First-principles data

Formula, Symmetry, Functional, Remark, Energy of mixing from Mo4CoPtNi2 and Mo4MnPtNi2 in the P4/mmm structure [meV/atom]
Mo8MnCoPt2Ni4, I4/mmm, DFT-LDA, doubtful: it includes the strain energy of another functional's geometry, -0.027